DFT results

formula	space group	method	result
Ba2LaMoO6	Fm-3m	DFT-PBE	formation energy -2.70 eV/atom
LiAlTe2	I-42d	DFT-HSE06	calculated band gap 3.12 eV
bismuth orthotantalate	C2/c	DFT-r2SCAN	formation energy -2.39 eV/atom
Ca3Mn3SnGe2	Cmme	r2SCAN+rVV10	density 4.53 g/cm³; energy above competing phases 10 meV/atom; cohesive energy 3.77 eV/atom